Computed values

Formula	Case	Method	Remark	Result
amorphous SiO2 with 4.1 OH per nm²	tricarbonyl(2,3-dimethylbutadiene)ruthenium adsorbed on a full inhibitor layer of acetic acid (bound by AcOH + OH* → C2H3O2* + H2O; 3.4 per nm²), less one molecule per cell,, 1.45 nm² cell	transition-state theory on HSE06-D3(BJ)//r²SCAN+rVV10	not checked against measurements; one patch of a glass that a learned potential made; the slab has a lower form; with estimated vibrations	Arrhenius activation energy of molecular desorption (250 °C) 0.64 eV; log10 of the rate constant of molecular desorption in s⁻¹ (150 °C) 10.7; log10 of the rate constant of molecular desorption in s⁻¹ (250 °C) 12.2
beta-Si3N4 (0001) with 6.0 OH and 6.0 NH groups per nm²	Mo(CO)6 adsorbed, surface cell area 1.50 nm²	transition-state theory on ωB97M-V//r²SCAN+rVV10	not checked against measurements; the slab has a lower form	Arrhenius activation energy of molecular desorption (250 °C) 0.58 eV; log10 of the rate constant of molecular desorption in s⁻¹ (150 °C) 10.1; log10 of the rate constant of molecular desorption in s⁻¹ (250 °C) 11.5; log10 of the rate constant of molecular desorption in s⁻¹ (350 °C) 12.4; log10 of the rate constant of molecular desorption in s⁻¹ (450 °C) 13.0
clean ruthenium (0001) surface	dicarbonyl(cyclopentadienyl)cobalt adsorbed on a full inhibitor layer of acetylacetone (enol) (bound by Hacac → C5H7O2* + ½ H2; 2.5 per nm²), surface cell area 1.57 nm²	transition-state theory on rev-vdW-DF2//r²SCAN+rVV10	not checked against measurements; it binds more strongly between the inhibitors; rates may be too high at low temperature; with estimated vibrations	Arrhenius activation energy of molecular desorption (250 °C) 0.50 eV; log10 of the rate constant of molecular desorption in s⁻¹ (150 °C) 11.2; log10 of the rate constant of molecular desorption in s⁻¹ (250 °C) 12.4; log10 of the rate constant of molecular desorption in s⁻¹ (350 °C) 13.1
a-Al2O3 slab with 7.2 surface OH per nm²	MoO2Cl2 adsorbed on a full inhibitor layer of ethanol (bound by EtOH + OH* → C2H5O* + H2O; 5.4 per nm²), surface cell area 1.11 nm²	transition-state theory on ωB97M-V//r²SCAN+rVV10	not checked against measurements; one patch of a glass that a learned potential made; the slab has a lower form; with estimated vibrations	Arrhenius activation energy of molecular desorption (400 °C) 0.98 eV; log10 of the rate constant of molecular desorption in s⁻¹ (250 °C) 8.8; log10 of the rate constant of molecular desorption in s⁻¹ (400 °C) 10.9; log10 of the rate constant of molecular desorption in s⁻¹ (550 °C) 12.2
clean tungsten (110) surface	bis(cyclopentadienyl)cobalt adsorbed, surface cell area 1.13 nm²	transition-state theory on r²SCAN+rVV10	the adsorbed molecule has a nearly broken bond	Arrhenius activation energy of molecular desorption (250 °C) 4.15 eV; log10 of the prefactor of molecular desorption in s⁻¹ (250 °C) 19.4; log10 of the rate constant of molecular desorption in s⁻¹ (150 °C) -30.1; log10 of the rate constant of molecular desorption in s⁻¹ (250 °C) -20.6; log10 of the rate constant of molecular desorption in s⁻¹ (350 °C) -14.2; log10 of the rate constant of molecular desorption in s⁻¹ (450 °C) -9.6
amorphous HfO2 with 6.7 OH per nm²	(cyclopentadienyl)tris(dimethylamido)hafnium adsorbed on a full inhibitor layer of aniline (bound by aniline + OH* → C6H6N* + H2O; 4.2 per nm²), less one molecule per cell,, 1.19 nm² cell	transition-state theory on r²SCAN+rVV10	not checked against measurements; one patch of a glass that a learned potential made; with estimated vibrations	Arrhenius activation energy of molecular desorption (250 °C) 0.70 eV; log10 of the prefactor of molecular desorption in s⁻¹ (250 °C) 19.1; log10 of the rate constant of molecular desorption in s⁻¹ (150 °C) 10.8; log10 of the rate constant of molecular desorption in s⁻¹ (250 °C) 12.4